Computed values

formula, space group, case, functional, remark, result
CdSnGe2O7, C2, -2.4% equibiaxial strain in (001), DFT (r2SCAN), -, harmonic average of the effective mass of holes over crystal directions 2.223 m0; ΔE vs. the undeformed cell 8.544 meV/atom; mean in-plane normal stress in the tension-positive convention -4.294 GPa
GaBN2, P-62m, P = 1 GPa, vdW-DF, -, harmonic average of the effective mass of holes over crystal directions 1.188 m0
CaHfTa2O8, P2, -, DFT (PBE), -, harmonic average of the effective mass of holes over crystal directions 2.422 m0
α-NaS, P-62m, -1% biaxial strain in the (0001) plane, GLLB-SC, -, harmonic average of the effective mass of holes over crystal directions 1.217 m0
Ga2AlB3N6, R3, P = 3 GPa, rev-vdW-DF2, -, harmonic average of the effective mass of holes over crystal directions 1.123 m0
brownmillerite Sr2In2O5, Ima2, uniaxial [100] strain of +0.8%, DFT (r2SCAN), doubtful, harmonic average of the effective mass of holes over crystal directions 0.737 m0
MoW3S8, Imm2, +1.6% equibiaxial strain in (001), GFN1-xTB (tight binding), -, harmonic average of the effective mass of holes over crystal directions 0.818 m0; ΔE vs. the undeformed cell 3.696 meV/atom; mean in-plane normal stress in the tension-positive convention 2.057 GPa
vacancy-ordered double perovskite Rb2PdCl6, Fm-3m, -, DFT (r2SCAN), doubtful, harmonic average of the effective mass of holes over crystal directions 1.870 m0